We ran r2SCAN+U on InCrSbO6 (P42nm) (at 300 K) and found that its phonon frequency below which 50% of the heat is carried for a grain size of 100 nm is 100 cm-1 and its phonon frequency below which 90% of the heat is carried for a grain size of 100 nm is 221 cm-1.